Simulation summary

monoclinic hafnium oxide (P2₁/c, no. 14), vacant O site next to a H interstitial (Va_O–Hᵢ), O site with 3 Hf ligands, mean bond length 2.08 Å, net spin moment 1 μB when the charge is +2 and 0 μB when it is +1, metastable geometry at charge +2 / HISS (remark: one charge is never the lowest (negative U); the pair isn't bound at some charges; such values missed their lab check) / vertical optical emission energy, conduction band to defect, charge +2 before capture 4.58 eV
4H-silicon carbide (P6₃mc, no. 186), B substitutional on Si next to a Mg substitutional on Si (B_Si–Mg_Si), Si(k) and Si(k) sites, total magnetization 1 μ_B (q = -2) and 0 μ_B (q = -3), metastable structure at q = -3 / r2SCAN (remark: the pair isn't bound at some charges; such energies were too low in their lab check) / vertical optical emission energy, conduction band to defect, charge -2 before capture 0.42 eV / vertical defect-to-conduction-band transition energy, initial charge -3 1.17 eV / classical (Franck-Condon) emission energy for radiative hole capture at charge -3 1.44 eV / vertical absorption energy for exciting a valence band electron to the defect at charge -2 2.19 eV